Calculated properties

Within r²SCAN, the strontium nickel gold antimonide Sr$_2$Ni$_3$AuSb$_4$ (P-4m2, #115) is found to have a ΔH$_f$ of -0.57 eV atom⁻¹.
the holmium bismuth bromide HoBiBr$_6$ (C2, #5) was studied in r2SCAN+rVV10, where its ΔH$_f$ equals -1.47 eV atom⁻¹.
Within r²SCAN, Hf$_8$C$_2$N$_3$ (C2/m, #12) is found to have a ΔH$_f$ of -1.21 eV atom⁻¹.
NH$_4$MgBr$_3$ (P6$_3$, #173) was studied in r2SCAN+rVV10, where its ΔH$_f$ equals -0.96 eV atom⁻¹.